Calculated properties

According to HSE12s, CaZrBi₂ in R-3m (+2.4% uniaxial strain along [1-100]) has a calculated energy gap of 0.00 eV.
At the r²SCAN+SOC level, Ta2WN3 in P-62c (on the lattice of Ta2NbN3) shows a calculated energy gap of 0.00 eV.